Calculated properties

Formula, System, Method, Remark, "Minimum segregation energy over all sites, relative to a substitutional site in bulk RuAl (negative if bound) [eV]"
Sn substituting for Ru at the Σ3 (112)[1-10] symmetric tilt grain boundary in RuAl with the CsCl structure, areal solute density 1/0.87 nm⁻², RPBE, not checked against measurements, -0.52